{"formula": "HfO2:Y,Ta (12.5 and 12.5 cat%, respectively) in the monoclinic P21/c phase", "case": "stress-free, one quasi-random Hf24Y4Ta4O64 cell", "xc": "r2SCAN+rVV10", "average effective coordination number of Y": 6.7, "d_mean(Y), bond length [Å]": 2.242, "average effective coordination number of Hf": 6.7, "d_mean(Hf), bond length [Å]": 2.128, "average effective coordination number of Ta": 6.5, "d_mean(Ta), bond length [Å]": 2.042}
{"formula": "anatase TiO2 with 1 Y for Ti and 1 Ta for Ti in 16 formula units", "case": "lowest arrangement found, stress-free, space group P1", "xc": "r2SCAN+rVV10", "remark": "not checked against measurements", "effective CN of Y atoms": 5.8, "maximum displacement d_max of Y from its ideal site [Å]": 0.01, "average bond length at the Ta sites [Å]": 1.975, "shortest Ta–ligand distance [Å]": 1.947, "effective CN of Ta atoms": 5.9, "maximum displacement d_max of Ta from its ideal site [Å]": 0.02}
{"formula": "yttrium-doped tetragonal Hf0.5Zr0.5O2 (P42/nmc), 6.25% of cation sites, with O vacancies on 1.56% (compensating) plus 3.12% (uncompensated) of O sites", "case": "stress-free, one quasi-random Hf15Zr15Y2O61 cell", "xc": "r2SCAN+rVV10", "average effective coordination number of Y": 7.7, "d_mean(Y), bond length [Å]": 2.318, "average effective coordination number of Hf": 6.5, "d_mean(Hf), bond length [Å]": 2.138, "average effective coordination number of Zr": 6.6, "d_mean(Zr), bond length [Å]": 2.155}
{"formula": "polar Pca2₁ phase of Hf0.5Zr0.5O2 with 6.25 cat.% Y and compensating vacancies on 1.56% of O sites", "case": "(001) film at 0% biaxial strain, one quasi-random Hf15Zr15Y2O63 cell", "xc": "r2SCAN+rVV10", "average effective coordination number of Y": 6.4, "d_mean(Y), bond length [Å]": 2.257, "average effective coordination number of Hf": 6.7, "d_mean(Hf), bond length [Å]": 2.131, "average effective coordination number of Zr": 6.6, "d_mean(Zr), bond length [Å]": 2.142}
{"formula": "monoclinic (P21/c) ZrO2 with Y on 12.5% of the cation sites and Ta on 12.5% of the cation sites", "case": "stress-free, one quasi-random Zr24Y4Ta4O64 cell", "xc": "r2SCAN+rVV10", "average effective coordination number of Y": 6.7, "d_mean(Y), bond length [Å]": 2.250, "average effective coordination number of Zr": 6.7, "d_mean(Zr), bond length [Å]": 2.143, "average effective coordination number of Ta": 6.5, "d_mean(Ta), bond length [Å]": 2.044}
{"formula": "vacancy-compensated antipolar Pbca-ZrO2 (12.5 cation% Y, 6.25 cation% Ce, 3.12% of O sites vacant)", "case": "stress-free, one quasi-random Zr26Y4Ce2O62 cell", "xc": "r2SCAN+rVV10", "remark": "the antipolar phase is strongly distorted", "average effective coordination number of Y": 6.7, "d_mean(Y), bond length [Å]": 2.293, "average effective coordination number of Zr": 6.6, "d_mean(Zr), bond length [Å]": 2.147, "average effective coordination number of Ce": 7.2, "d_mean(Ce), bond length [Å]": 2.311}
{"formula": "tetragonal (P42/nmc) ZrO2:Y with Y at a cation-site fraction of 12.5% and compensating V_O at an O-site fraction of 3.12%", "case": "clamped to the polar phase's (001) plane at +2% biaxial strain, in its own lowest orientation, one quasi-random Zr28Y4O62 cell", "xc": "r2SCAN+rVV10", "remark": "the tetragonal cell is distorted, and is tetragonal only on average", "average effective coordination number of Y": 6.9, "d_mean(Y), bond length [Å]": 2.329, "average effective coordination number of Zr": 6.3, "d_mean(Zr), bond length [Å]": 2.146, "average effective coordination number of O": 3.3, "d_mean(O), bond length [Å]": 2.163}
{"formula": "tetragonal (P42/nmc) HfO2:Y with Y at a cation-site fraction of 12.5% and compensating V_O at an O-site fraction of 3.12%", "case": "clamped to the polar phase's (111) plane at 0% biaxial strain, in its own lowest orientation, one quasi-random Hf28Y4O62 cell", "xc": "r2SCAN+rVV10", "remark": "the tetragonal cell is distorted, and is tetragonal only on average", "average effective coordination number of Y": 7.6, "d_mean(Y), bond length [Å]": 2.330, "average effective coordination number of Hf": 6.7, "d_mean(Hf), bond length [Å]": 2.139, "average effective coordination number of O": 3.5, "d_mean(O), bond length [Å]": 2.157}
{"formula": "Y,F-codoped monoclinic ZrO2 (P21/c) with Y on 12.5% of cation sites and F on 6.25% of anion sites", "case": "stress-free, one quasi-random Zr28Y4O60F4 cell", "xc": "r2SCAN+rVV10", "average effective coordination number of Y": 6.8, "d_mean(Y), bond length [Å]": 2.254, "average effective coordination number of Zr": 6.7, "d_mean(Zr), bond length [Å]": 2.143, "average effective coordination number of O": 3.4, "d_mean(O), bond length [Å]": 2.151}
{"formula": "yttrium and niobium co-doped o-HfO2 (Pbcn), dopant contents 12.5% Y and 12.5% Nb of cation sites", "case": "stress-free, one quasi-random Hf24Y4Nb4O64 cell", "xc": "r2SCAN+rVV10", "average effective coordination number of Y": 5.8, "d_mean(Y), bond length [Å]": 2.222, "average effective coordination number of Hf": 5.8, "d_mean(Hf), bond length [Å]": 2.081, "average effective coordination number of Nb": 5.5, "d_mean(Nb), bond length [Å]": 1.976}
{"formula": "ZrO2:Y,V (3.12 and 3.12 cat%, respectively) in the monoclinic P21/c phase", "case": "stress-free, one quasi-random Zr30YVO64 cell", "xc": "r2SCAN+rVV10", "average effective coordination number of Y": 6.8, "d_mean(Y), bond length [Å]": 2.251, "average effective coordination number of Zr": 6.6, "d_mean(Zr), bond length [Å]": 2.139, "average effective coordination number of V": 4.4, "d_mean(V), bond length [Å]": 1.831}
{"formula": "polar orthorhombic (Pca21) Hf0.5Zr0.5O2 with Al on 3.12% of the cation sites, Y on 3.12% of the cation sites and compensating vacancies on 1.56% of the O sites", "case": "stress-free, one quasi-random Hf15Zr15AlYO63 cell", "xc": "r2SCAN+rVV10", "average effective coordination number of Y": 6.8, "d_mean(Y), bond length [Å]": 2.261, "average effective coordination number of O": 3.3, "d_mean(O), bond length [Å]": 2.125}
{"formula": "tetragonal (P42/nmc) ZrO2 with Y on 6.25% of the cation sites and Nb on 6.25% of the cation sites", "case": "stress-free, one quasi-random Zr28Y2Nb2O64 cell", "xc": "r2SCAN+rVV10", "average effective coordination number of Y": 7.7, "d_mean(Y), bond length [Å]": 2.308, "average effective coordination number of Zr": 6.7, "d_mean(Zr), bond length [Å]": 2.154, "average effective coordination number of Nb": 4.3, "d_mean(Nb), bond length [Å]": 1.926}
{"formula": "Y,F-codoped monoclinic ZrO2 (P21/c) with Y on 3.12% of cation sites and F on 1.56% of anion sites", "case": "stress-free, one quasi-random Zr31YO63F cell", "xc": "r2SCAN+rVV10", "average effective coordination number of Y": 6.9, "d_mean(Y), bond length [Å]": 2.244, "average effective coordination number of Zr": 6.7, "d_mean(Zr), bond length [Å]": 2.143, "average effective coordination number of O": 3.4, "d_mean(O), bond length [Å]": 2.145}
{"formula": "monoclinic (P21/c) Hf0.5Zr0.5O2 with Y on 3.12% and Sc on 3.12% of cation sites and compensating vacancies on 1.56% of O sites", "case": "stress-free, one quasi-random Hf15Zr15YScO63 cell", "xc": "r2SCAN+rVV10", "average effective coordination number of Y": 6.7, "d_mean(Y), bond length [Å]": 2.251, "average effective coordination number of Hf": 6.7, "d_mean(Hf), bond length [Å]": 2.127, "average effective coordination number of Zr": 6.6, "d_mean(Zr), bond length [Å]": 2.138}
{"formula": "yttrium–titanium co-doped tetragonal HfO2 (P42/nmc), on 6.25% and 3.12% of cation sites respectively, with 1.56% of O sites vacant as compensation", "case": "stress-free, one quasi-random Hf29Y2TiO63 cell", "xc": "r2SCAN+rVV10", "average effective coordination number of Y": 7.7, "d_mean(Y), bond length [Å]": 2.316, "average effective coordination number of Hf": 6.7, "d_mean(Hf), bond length [Å]": 2.137, "average effective coordination number of Ti": 4.4, "d_mean(Ti), bond length [Å]": 1.887}